Calculated properties

formula & space group & system & functional & energy of substitution [eV] \\
\hline
Ir$_{2}$NbTiY & I-4m2, no. 119 & gold atom occupying an iridium lattice site, substituted fraction x = 1/10 & r²SCAN & 1.40 \\
CaRh2GaSi & I4mm & Zn substituting for Si, 1 in 5 & PET-OMAD-S (machine-learned potential) & 1.73 \\
hexagonal InYO$_{3}$ & P6$_{3}$cm, no. 185 & thallium atom occupying an indium lattice site, substituted fraction x = 1/6 & MACE-MPA-0 (machine-learned potential) & 2.34 \\
Ti2Cu3Al & P63/mmc & Sn substituting for Al, 1 in 6 & PBEsol & 0.35 \\